DFT results

formula & space group & method & intraband plasma frequency [eV] & rms band velocity at the Fermi level [×10⁵ m/s] & ρ$_{0}$ × λ [×10⁻¹⁶ Ω m²] & smallest principal plasma frequency [eV] & highest plasma frequency ω$_{p}$ in any direction [eV] & ρ × λ (best axis) [×10⁻¹⁶ Ω m²] \\
\hline
La2FeC & Immm & r²SCAN+rVV10 & 2.30 & 3.02 & 30.3 & 1.77 & 2.68 & 25.5 \\